DFT results

When triclinic perovskite bismuth nickelate (temperature: 300) is calculated with Boltzmann equation in the hybrid HSE06, the average phonon broadening relative to mode frequency at 300 K from the BTE with the HSE06 hybrid functional is 3.64 % and the off-diagonal fraction κOD/κL at 300 K from phonon Boltzmann transport at the HSE06 level is 18.13 %. When FeB2P3O12 in C2 (temperature: 300) is calculated with Boltzmann equation in the hybrid HSE06, the average phonon broadening relative to mode frequency at 300 K from the BTE with the HSE06 hybrid functional is 1.72 % and the off-diagonal fraction κOD/κL at 300 K from phonon Boltzmann transport at the HSE06 level is 9.11 %. When Cs6CdIn6Sn6 in R-3 (temperature: 300) is calculated with Boltzmann equation in the hybrid HSE06, the average phonon broadening relative to mode frequency at 300 K from the BTE with the HSE06 hybrid functional is 8.55 %. We ran Boltzmann equation in the hybrid HSE06 on ZnMnS2 in I-42d (temperature: 300) and found that its average phonon broadening relative to mode frequency at 300 K from the BTE with the HSE06 hybrid functional is 1.85 % and its off-diagonal fraction κOD/κL at 300 K from phonon Boltzmann transport at the HSE06 level is 1.54 %. We ran Boltzmann equation in the hybrid HSE06 on Tl2ZnSnTe4 in I-42m (temperature: 300) and found that its average phonon broadening relative to mode frequency at 300 K from the BTE with the HSE06 hybrid functional is 21.92 %. When galaxite (manganese aluminate) (temperature: 300) is calculated with Boltzmann equation in the hybrid HSE06, the average phonon broadening relative to mode frequency at 300 K from the BTE with the HSE06 hybrid functional is 1.10 % and the off-diagonal fraction κOD/κL at 300 K from phonon Boltzmann transport at the HSE06 level is 3.63 %. We ran Boltzmann equation in the hybrid HSE06 on CuPd3O4 in Cmmm (temperature: 300) and found that its average phonon broadening relative to mode frequency at 300 K from the BTE with the HSE06 hybrid functional is 0.41 % and its off-diagonal fraction κOD/κL at 300 K from phonon Boltzmann transport at the HSE06 level is 0.19 %. We ran Boltzmann equation in the hybrid HSE06 on CsKSb in Pnma (temperature: 300) and found that its average phonon broadening relative to mode frequency at 300 K from the BTE with the HSE06 hybrid functional is 9.30 %.